DFT results

CuTiTeO6 (C2/c) by DFT-HSE06 => largest unsigned sphere-projected magnetic moment among copper sites 0.79 μ_B
Mg2MnWO6 (R3) by DFT-HSE06 => largest unsigned sphere-projected magnetic moment among manganese sites 4.11 μ_B
Fe$_{5}$(PO$_{4}$)$_{4}$ (No. 2) by DFT-HSE06 => largest unsigned sphere-projected magnetic moment among iron sites 4.05 μ_B, largest unsigned sphere-projected magnetic moment among oxygen sites 0.12 μ_B
silver chromium fluoride AgCrF$_{4}$ (No. 53) by DFT-HSE06 => largest unsigned sphere-projected magnetic moment among chromium sites 2.39 μ_B
sodium chromium tin fluoride NaCrSnF$_{6}$ (No. 163) by DFT-HSE06 => largest unsigned sphere-projected magnetic moment among chromium sites 2.44 μ_B
YFePoO$_{6}$ (No. 163) by DFT-HSE06 => largest unsigned sphere-projected magnetic moment among iron sites 4.06 μ_B
manganese indium tin oxide MnIn$_{2}$SnO$_{6}$ (No. 148) by DFT-HSE06 => largest unsigned sphere-projected magnetic moment among manganese sites 4.30 μ_B
BaCuFeCmO$_{5}$ (No. 99) by DFT-HSE06 => largest site-projected moment magnitude in the curium atomic spheres 6.52 μ_B, largest unsigned sphere-projected magnetic moment among iron sites 3.75 μ_B, largest unsigned sphere-projected magnetic moment among copper sites 0.68 μ_B, largest unsigned sphere-projected magnetic moment among oxygen sites 0.23 μ_B
Rb2MnF6 (P63mc) by DFT-HSE06 => largest unsigned sphere-projected magnetic moment among manganese sites 2.54 μ_B
CuZrF$_{6}$·4H$_{2}$O (No. 14) by DFT-HSE06 => largest unsigned sphere-projected magnetic moment among copper sites 0.81 μ_B
tantalum vanadium oxide TaV$_{2}$O$_{6}$ (No. 1) by DFT-HSE06 => largest unsigned sphere-projected magnetic moment among vanadium sites 1.49 μ_B
sodium calcium tungsten oxide Na$_{3}$Ca$_{2}$WO$_{6}$ (No. 12) by DFT-HSE06 => largest unsigned sphere-projected magnetic moment among tungsten sites 0.42 μ_B
NiV2O6·4H2O (C2/c) by DFT-HSE06 => largest unsigned sphere-projected magnetic moment among nickel sites 1.72 μ_B
strontium gallium iridium oxide SrGaIrO$_{5}$ (No. 15) by DFT-HSE06 => largest unsigned sphere-projected magnetic moment among iridium sites 0.85 μ_B, largest unsigned sphere-projected magnetic moment among oxygen sites 0.13 μ_B
thortveitite-type Co$_{2}$As$_{2}$O$_{7}$ by DFT-HSE06 => largest unsigned sphere-projected magnetic moment among cobalt sites 2.65 μ_B
strontium lanthanum vanadium oxide Sr$_{2}$LaV$_{3}$O$_{9}$ (No. 12) by DFT-HSE06 => largest unsigned sphere-projected magnetic moment among vanadium sites 1.38 μ_B
Cu2FeCrO4 (P-3m1) by DFT-HSE06 => largest unsigned sphere-projected magnetic moment among iron sites 4.05 μ_B, largest unsigned sphere-projected magnetic moment among chromium sites 2.50 μ_B, largest unsigned sphere-projected magnetic moment among oxygen sites 0.28 μ_B
C$_{14}$H$_{16}$CuF$_{6}$N$_{8}$O$_{6}$S$_{2}$ (No. 2) by DFT-HSE06 => largest unsigned sphere-projected magnetic moment among copper sites 0.74 μ_B
RbAs$_{2}$Cl$_{8}$ (No. 12) by DFT-HSE06 => largest unsigned sphere-projected magnetic moment among chlorine sites 0.25 μ_B
barium holmium iron oxide BaHoFe$_{2}$O$_{5}$ (No. 51) by DFT-HSE06 (remark: 4f moments left out) => largest unsigned sphere-projected magnetic moment among iron sites 3.79 μ_B, largest unsigned sphere-projected magnetic moment among oxygen sites 0.14 μ_B
RbK2HgF6 (P21/c) by DFT-HSE06 => largest unsigned sphere-projected magnetic moment among mercury sites 0.37 μ_B, largest unsigned sphere-projected magnetic moment among fluorine sites 0.17 μ_B
thallium copper vanadium oxide TlCu$_{5}$V$_{3}$O$_{13}$ (No. 2) by DFT-HSE06 => largest unsigned sphere-projected magnetic moment among copper sites 0.76 μ_B, largest unsigned sphere-projected magnetic moment among oxygen sites 0.16 μ_B
Tb2Co(SO4)2(TeO3)2 (P-1) by DFT-HSE06 (remark: 4f moments left out) => largest unsigned sphere-projected magnetic moment among cobalt sites 2.63 μ_B
Tl$_{2}$TaCl$_{4}$F$_{2}$ (No. 12) by DFT-HSE06 => largest unsigned sphere-projected magnetic moment among tantalum sites 0.33 μ_B